DFT results

Within optB88-vdW, NiSbAs (P2₁/c) (remark: doubtful: it includes the strain energy of another functional's geometry) is found to have a formation energy per atom of -0.11 eV per atom.
Within LDA+SOC, 3R-NbS2 (R3m) (+1% biaxial strain in the (0001) plane, other dimensions held) is found to have a density of states within about 0.2 eV of the Fermi energy of 0.980 states/eV per atom and a ⟨v_F⟩ of 2.195 10⁵ m/s.
Within PET-OMAD-S (machine-learned potential), Hf₂RuAl₃ (R3̄m) is found to have a single-crystal elastic constant C44 of 78.48 GPa, a ν_H of 0.283, a speed of sound (longitudinal, polycrystalline) of 4.966 km s⁻¹, a S-wave velocity of the polycrystalline material of 2.730 km s⁻¹ and a Debye temperature (elastic) of 356.7 K.
Within DFT (r2SCAN), V₄C₃ (C2/m) is found to have an electron-phonon coupling constant λ of 0.399 and an electron mean free path at 300 K of 4.799 nm.
LiAuS (Cmcm) was studied in DFT (r2SCAN) (remark: doubtful: it relaxed to a cell whose proportions differ from the given one's by over 8%), where its incompressibility equals 25 GPa.
Within hybrid DFT (HSE06), ordered Sn₀.₅Ge₁.₅C (P3m1) ((0001) biaxial strain, ε = -1.6%) is found to have an average volume per atom of 16.4 Å³/atom.
zinc-blende Si₀.₅Ge₀.₅ (F4̄3m) ((111) biaxial strain, ε = +1%) was studied in DFT (LDA), where its total energy per atom referenced to zero strain equals 2.524 meV/atom and its mean in-plane stress (negative in compression) equals 1.871 GPa.
ordered Al₀.₅In₀.₅Sc (Pmmm) was studied in WC, where its formation energy per atom equals -0.47 eV per atom.
LaCo₂GeSi (I4mm) was studied in DFT-PBEsol, where its incompressibility equals 128 GPa.
Within MS2, Ti₂TaB₆ (P6/mmm) is found to have an average volume per atom of 8.7 Å³/atom.
Within DFT-PBEsol, Mg₂GeS₄ (I4̄2m) is found to have an average volume per atom of 23.6 Å³/atom.
Within hybrid DFT (HSE06), MnTiNbAu (Cmm2) is found to have an average volume per atom of 16.9 Å³/atom.
BeCdSe2 (P-4m2) was studied in DFT (r2SCAN), where its crystal density equals 5.160 g/cm^3, its average distance from each atom to its closest neighbor equals 2.373 Å, its cell length a equals 3.913 Å, its lattice parameter c equals 5.872 Å and its mean Cd-site bond distance (CN = 4) equals 2.623 Å.
Within PET-OMAD-S (machine-learned potential), YZnGa (P6₃mc) (remark: without LO-TO splitting) is found to have an ω_max(Γ) of 212 1/cm.
Ca2C4N4SeS3 (P1) was studied in DFT-PBEsol (remark: doubtful: the cell and its end members may not have kept one structure), where its mixing enthalpy with respect to C2/c CaC₂N₂S₂ and C2/c CaC₂N₂Se₂ equals 1.830 meV/atom.
Sr₃Li (Pm3̄m) was studied in DFT (LDA), where its average volume per atom equals 42.4 Å³/atom.